| formula | space group | method | DOS near E_F (about ±0.2 eV) [states/eV per atom] | mean Fermi speed [10⁵ m/s] |
|---|---|---|---|---|
| Zr2GaP | R-3m | HSE06 | 0.226 | 4.176 |